Calculated properties

Crystal  Space group  Case  Method  Remark  Volume per atom [A^3/atom]
CsCl-type RuSi  Pm-3m  -  r²SCAN  -  12.4
V2TiHfN4  #10  ε_biax = +3% in the (001) plane  GFN1-xTB (tight binding)  doubtful: it relaxed to a cell whose proportions differ from the given one's by over 8%  8.9